[r2SCAN+rVV10] orthorhombic Ta3I7(001) covered by cubic Nb3Ge(100) (remark: this method failed a lab check: work of separation): work of separation = 0.819 J/m²
[r2SCAN+rVV10 with HSE06 band edges] cubic HfO2(111) deposited on cubic CdTe(111)A, coincidence cell 2: valence offset (film less substrate) = -3.44 eV, conduction offset (film less substrate) = 0.702 eV
[r2SCAN+rVV10 with HSE06 band edges] cubic PbSe(111) deposited on cubic InP(111)A, coincidence cell 4: valence offset (film less substrate) = 0.582 eV, conduction offset (film less substrate) = -0.489 eV
[r2SCAN+rVV10 with HSE06 band edges] trigonal Ag2F(01-11) contact on defect chalcopyrite ZnIn2Te4(100) (remark: this method failed a lab check: a barrier's change between two metals on one substrate): electron barrier = 1.26 eV, hole barrier = 0.187 eV
[r2SCAN+rVV10 with HSE06 band edges] monoclinic CaGa4O7(110) deposited on rhombohedral Ge4As2Te7(0001): valence offset (film less substrate) = -2.73 eV, conduction offset (film less substrate) = 1.59 eV
[r2SCAN+rVV10] orthorhombic Ba2ZnAs2(010) covered by face-centered cubic Au(110) (remark: this method failed a lab check: work of separation): work of separation = 1.55 J/m²
[r2SCAN+rVV10] rhombohedral TlBiTe2(10-14) covered by cubic perovskite RbCaF3(110): work of separation = 0.394 J/m², shortest distance across = 2.48 Å, interface dipole = -0.408 eV
[r2SCAN+rVV10] delafossite PtCoO2(01-12) covered by cubic LaS(100): work of separation = 2.17 J/m², shortest distance across = 2.27 Å, contact potential = -3.04 eV